* CaRhNiSi2 (I-4m2): MACE-MPA-0 (machine-learned potential) lowest optical phonon frequency at Γ (imaginary shown as negative) 141.5 1/cm
* Sc₄TiIr₅ (P4/mmm, tetragonal): DFT-PBEsol lowest optical phonon frequency at Γ (imaginary shown as negative) 50.77 1/cm
* Ru₆Pt (R3̄m, rhombohedral): PET-OMAD-S (machine-learned potential) lowest optical phonon frequency at Γ (imaginary shown as negative) 65.95 1/cm
* PtAuAg2 (Pmm2): DFT-PBEsol lowest optical phonon frequency at Γ (imaginary shown as negative) 74.48 1/cm
* Sc4O (Cmce): DFT-PBEsol lowest optical phonon frequency at Γ (imaginary shown as negative) 110.3 1/cm
* Fe₃Ni₈ (C2/m, monoclinic): EAM (force field) lowest optical phonon frequency at Γ (imaginary shown as negative) 116.4 1/cm
* ScRuIn (P6̄2m, hexagonal): PET-MAD-S 1.6 (machine-learned potential) lowest optical phonon frequency at Γ (imaginary shown as negative) 65.58 1/cm
* ordered CoGa₀.₇₅Al₀.₂₅ (P4/mmm, tetragonal): SevenNet-0 (machine-learned potential) lowest optical phonon frequency at Γ (imaginary shown as negative) 91.85 1/cm
* Y2FeCo3 (P63/mmc): DFT-PBEsol lowest optical phonon frequency at Γ (imaginary shown as negative) 75.57 1/cm
* Mn₂Rh₃Sb (P3̄m1, trigonal): MACE-MPA-0 (machine-learned potential) lowest optical phonon frequency at Γ (imaginary shown as negative) 96.14 1/cm
* CoNiCu₂ (R3̄m, rhombohedral): MACE-MPA-0 (machine-learned potential) lowest optical phonon frequency at Γ (imaginary shown as negative) 87.04 1/cm
* Ta4Nb2C5 (C2/m): PET-OMat-S (machine-learned potential) lowest optical phonon frequency at Γ (imaginary shown as negative) 129.3 1/cm
* PbMn₂O₆ (P3̄1m, trigonal): CHGNet 0.3.0 (machine-learned potential) (remark: not the ground state) lowest optical phonon frequency at Γ (imaginary shown as negative) 131.1 1/cm
* YAuAgIn (F4̄3m, cubic): DFT-PBEsol lowest optical phonon frequency at Γ (imaginary shown as negative) 79.36 1/cm
* SnSi₃C (Imm2, orthorhombic): PET-MAD-S 1.6 (machine-learned potential) lowest optical phonon frequency at Γ (imaginary shown as negative) 89.81 1/cm
* Zr₅C₄ (R3̄m, rhombohedral): DFT-PBEsol lowest optical phonon frequency at Γ (imaginary shown as negative) 71.44 1/cm
* LiFeSn₂O₆ (C2/c, monoclinic): rigid-ion Morse (force field) (remark: not the ground state) lowest optical phonon frequency at Γ (imaginary shown as negative) 69.84 1/cm
* Sr₂PtSn₆ (P3̄m1, trigonal): DFT-PBEsol lowest optical phonon frequency at Γ (imaginary shown as negative) 31.77 1/cm
* Ti₂RhNiSb₂ (R3m, rhombohedral): DFT-PBEsol lowest optical phonon frequency at Γ (imaginary shown as negative) 98.28 1/cm
* Hf₄MoGe₃ (I4/mcm, tetragonal): PET-OMAD-S (machine-learned potential) lowest optical phonon frequency at Γ (imaginary shown as negative) 60.37 1/cm
* Nb3Ni5Sb5 (C2): DFT-PBEsol lowest optical phonon frequency at Γ (imaginary shown as negative) 94.78 1/cm
* KGeTe₃ (P1̄, triclinic): DFT-PBEsol lowest optical phonon frequency at Γ (imaginary shown as negative) 34.43 1/cm
* Ag₂HgGeSeTe₃ (Cm, monoclinic): PET-MAD-S 1.6 (machine-learned potential) lowest optical phonon frequency at Γ (imaginary shown as negative) 22.17 1/cm
* TaPt (P4/nmm): EAM (force field) (remark: doubtful: it relaxed to a cell whose proportions differ from the given one's by over 8%) lowest optical phonon frequency at Γ (imaginary shown as negative) 91.37 1/cm